| crystal | space group | system | method | remark | substitution energy E_sub [eV] |
|---|---|---|---|---|---|
| zinc blende ZnS | F-43m | manganese dopant on a zinc site (Mn_Zn), 1/16 substitution | TM | doubtful: it includes the strain energy of another functional's geometry | 0.40 |
| HfGeO4 (hafnium germanate) | C2/c | silver dopant on a hafnium site (Ag_Hf), 1/4 substitution | HSE06 | - | 15.52 |
| ordered YAs0.75Sb0.25 | Cmmm | tellurium dopant on an antimony site (Te_Sb), 1/4 substitution | r²SCAN | - | -1.06 |
| NbTi5ZrN7 | Cm | phosphorus dopant on a nitrogen site (P_N) (site 1 of 7), 1/21 substitution | r²SCAN | - | 3.66 |
| galena (lead sulfide) | - | tungsten dopant on a lead site (W_Pb), 1/16 substitution | r²SCAN | - | 3.35 |
| SnPbLa2O6 | R3 | nitrogen dopant on an oxygen site (N_O) (3-fold site), 1/24 substitution | vdW-DF-C09 | doubtful: it includes the strain energy of another functional's geometry | 4.31 |
| Ti6CSb | R-3 | germanium dopant on an antimony site (Ge_Sb), 1/4 substitution | r²SCAN | - | 0.15 |
| Zr5C3Sn2 | C2/m | S substituting for C (site 2 of 2), 1 in 9 | r²SCAN | - | -0.39 |
| SnTi4SiN2 | P-6m2 | phosphorus dopant on a nitrogen site (P_N), 1/8 substitution | r²SCAN | - | 2.72 |
| Hg5ZnS3Se3 | P3m1 | I substituting for Se (site 1 of 3), 1 in 9 | MACE-MPA-0+D3(BJ) (machine-learned potential) | - | -0.29 |
| Al5Cu | P-3m1 | manganese dopant on a copper site (Mn_Cu), 1/4 substitution | PBEsol | - | 0.10 |
| Bi2Sb2S3Te3 | - | lead dopant on a bismuth site (Pb_Bi) in a sheet, 1/4 substitution | r²SCAN+rVV10 | doubtful: it includes the strain energy of another functional's geometry | -0.06 |
| V | Im-3m | Pd substituting for V, 1 in 32 | rVV10 | doubtful: it includes the strain energy of another functional's geometry | -0.73 |
| AlPdBaSi2 | I-4m2 | rubidium dopant on a barium site (Rb_Ba), 1/5 substitution | r²SCAN | - | 2.12 |
| IrNbTa2 | P42/mmc | platinum dopant on an iridium site (Pt_Ir), 1/8 substitution | LDA | doubtful: it includes the strain energy of another functional's geometry | 0.09 |
| Sn5Ge5Si2 | P3m1 | antimony dopant on a germanium site (Sb_Ge) (site 1 of 5), 1/15 substitution | r²SCAN | doubtful | 0.57 |